* wurtzite ZnO (P63mc), Sr-for-Zn substitution, defect conc. 1E20/cm³, charge 0: HSE06 (partly with r2SCAN force constants) + T-matrix and Boltzmann transport (remark: the same calculation in r2SCAN missed its lab check; the longest shear waves are probably too slow) mean phonon-defect scattering rate (0.5 THz) 0.088 ns⁻¹, mean phonon-defect scattering rate (1 THz) 1.6 ns⁻¹
* diamond-cubic Ge (Fd-3m), Ir on Ge's site, neutral, 1 unpaired electron, 1e20 defects/cm³: r2SCAN + T-matrix and Boltzmann transport (remark: this method missed its lab check; leaves out scattering by the defect's spin or reorientation) mean phonon-defect scattering rate (0.5 THz) 0.16 ns⁻¹, mean phonon-defect scattering rate (1 THz) 4.1 ns⁻¹, mean phonon-defect scattering rate (1.5 THz) 110 ns⁻¹, mean phonon-defect scattering rate (2 THz) 100 ns⁻¹, mean phonon-defect scattering rate (3 THz) 64 ns⁻¹, mean phonon-defect scattering rate (4 THz) 20 ns⁻¹
* cubic diamond (C), Na interstitial, 1E20 defects/cc, defect charge -1, free-carrier scattering off: r2SCAN + T-matrix and Boltzmann transport (remark: this method missed its lab check on dopants that give free carriers) mean phonon-defect scattering rate (4 THz) 2.2 ns⁻¹, mean phonon-defect scattering rate (6 THz) 22 ns⁻¹, mean phonon-defect scattering rate (8 THz) 270 ns⁻¹, mean phonon-defect scattering rate (12 THz) 220 ns⁻¹, mean phonon-defect scattering rate (16 THz) 220 ns⁻¹, mean phonon-defect scattering rate (24 THz) 210 ns⁻¹
* rhombohedral ZnInGaO4 (R3m), Cr-for-Ga substitution, modeled as ordered, net defect charge +1 e, 2S = 2, defects at 1 × 10²⁶ m⁻³, scattering by free carriers omitted: r2SCAN + T-matrix and Boltzmann transport (remark: this method missed its lab check on dopants that give free carriers; the defect's scattering is probably a little low; leaves out scattering by the defect's spin or reorientation; the real, disordered material conducts heat much less well) mean phonon-defect scattering rate (0.5 THz) 0.0044 ns⁻¹
* β-Ga2O3 (C2/m), Br-for-O substitution, O site, CN = 3, incl. 2 Ga_oct, q = +1, N_def = 1×10^20 cm^-3, free-carrier scattering omitted: PBEsol (partly with r2SCAN force constants) + T-matrix and Boltzmann transport (remark: the same calculation in r2SCAN missed its lab check on dopants that give free carriers; the defect's scattering is probably a little low) mean phonon-defect scattering rate (1.5 THz) 3.7 ns⁻¹, mean phonon-defect scattering rate (2 THz) 32 ns⁻¹, mean phonon-defect scattering rate (3 THz) 54 ns⁻¹, mean phonon-defect scattering rate (4 THz) 96 ns⁻¹, mean phonon-defect scattering rate (6 THz) 100 ns⁻¹
* wurtzite AlN, Mo-for-Al substitution, defect charge -1, spin moment 4 μB, concentration 1·10²⁰ cm⁻³, neglecting scattering by free electrons and holes: r2SCAN + T-matrix and Boltzmann transport (remark: this method missed its lab check on dopants that give free carriers; the defect's scattering is probably a little low; leaves out scattering by the defect's spin or reorientation; rough, as an atom is too loosely held to be harmonic) mean phonon-defect scattering rate (2 THz) 10 ns⁻¹, mean phonon-defect scattering rate (3 THz) 250 ns⁻¹, mean phonon-defect scattering rate (4 THz) 170 ns⁻¹, mean phonon-defect scattering rate (6 THz) 90 ns⁻¹, mean phonon-defect scattering rate (8 THz) 120 ns⁻¹, mean phonon-defect scattering rate (12 THz) 130 ns⁻¹
* periclase (MgO), C interstitial, 1E20 defects/cc, defect charge +4, free-carrier scattering off: r2SCAN + T-matrix and Boltzmann transport (remark: this method missed its lab check on dopants that give free carriers; the defect's scattering is probably a little low) mean phonon-defect scattering rate (2 THz) 11 ns⁻¹, mean phonon-defect scattering rate (3 THz) 48 ns⁻¹, mean phonon-defect scattering rate (4 THz) 230 ns⁻¹, mean phonon-defect scattering rate (6 THz) 230 ns⁻¹, mean phonon-defect scattering rate (8 THz) 310 ns⁻¹, mean phonon-defect scattering rate (12 THz) 360 ns⁻¹
* cubic ZnTe (F-43m), F-for-Te substitution, 1E20 defects/cm3 of charge +1, F relaxes away from the ideal site, phonon scattering by carriers not included: HSE06 (partly with r2SCAN force constants) + T-matrix and Boltzmann transport (remark: the same calculation in r2SCAN missed its lab check on dopants that give free carriers; the defect's scattering is probably a little low) mean phonon-defect scattering rate (0.5 THz) 0.85 ns⁻¹, mean phonon-defect scattering rate (1 THz) 27 ns⁻¹, mean phonon-defect scattering rate (1.5 THz) 74 ns⁻¹, mean phonon-defect scattering rate (2 THz) 80 ns⁻¹